When Cs2BeTi3O8 in P-4m2 is calculated with r²SCAN, the density is 3.33 g/cm^3, the ΔE vs. competing phases is 43 meV/atom and the atomization energy per atom is 5.97 eV/atom.

We ran r²SCAN on IrSiAs in Pmn21 and found that its density is 10.03 g/cm^3, its atomization energy per atom is 5.40 eV/atom and its DOS(E_F) is 0.02 per eV per atom.